Calculated properties

DFT (PBEsol) predicts that NbCu2 (space group Immm) has a lowest zone-center optical phonon frequency (negative if imaginary) of 128.6 cm-1. TASK predicts that Ga2Si2O7 (space group C2/m) has an electron band mass of 0.45 m₀. PET-OMat-S (machine-learned potential) predicts that LaAu5 (space group P6/mmm) (in the PuAu5 lattice) has an elastic modulus C44 of 12.84 GPa, a Poisson's ratio (Hill) of 0.408, a longitudinal sound velocity v_l (polycrystalline) of 3.182 km s⁻¹, a transverse sound velocity v_t of the polycrystalline aggregate of 1.255 km s⁻¹ and an elastic Debye temperature θ_D of 153.2 K. r2SCAN meta-GGA gives Ti3IrPt2Si3 (space group P3m1) (remark: doubtful: the average over energy may be far from the value at the Fermi level itself, and can even change the other way) an average DOS within approximately ±0.2 eV of the Fermi level of 0.484 states/eV per atom.